Zr₃Rh₂PdAl₂In [Amm2] by DFT-r2SCAN => mean separation ⟨d⟩ between indium and its 4 closest neighbors 2.766 Å